Simulation summary

With rev-vdW-DF2, we obtain for the reaction CH3N(C)CH3* → CH3N(C)CH2* + H* on Ru(0001) a r(C···H) of the scissile bond in the transition structure of 1.50 Å, a magnitude of the TS imaginary frequency with the slab atoms held fixed of 996 cm^-1, a transition-state net Bader charge of the adsorbate of -0.53 e and a zero-point vibrational energy correction to the forward reaction barrier of -0.17 eV.

With rev-vdW-DF2, we obtain for the conversion of adsorbed CCHCHCHCC and adsorbed oxygen into adsorbed CCCHCHCC and adsorbed OH on Mo(111) a r(C···H) of the scissile bond in the transition structure of 1.38 Å, a H-O bond length in the transition state (forming bond) of 1.36 Å, a magnitude of the TS imaginary frequency with the slab atoms held fixed of 1421 cm^-1, a transition-state net Bader charge of the adsorbate of -3.78 e and a zero-point vibrational energy correction to the forward reaction barrier of -0.19 eV.